VPtSe₃Te (space group Cm), +3% biaxial (100) strain at constant perpendicular cell length by r2SCAN+D3(BJ) => average nearest-neighbor distance 2.506 Å, shortest Te–neighbor distance in the first coordination shell 2.645 Å, longest Te–neighbour distance in the first coordination sphere 2.811 Å
V₅CoSi₂ (space group P-4m2), uniaxial ε_[110] = +3.6%, ε_⊥ = 0 by r2SCAN => average nearest-neighbor distance 2.395 Å, shortest Si–neighbor distance in the first coordination shell 2.585 Å, longest Si–neighbour distance in the first coordination sphere 2.649 Å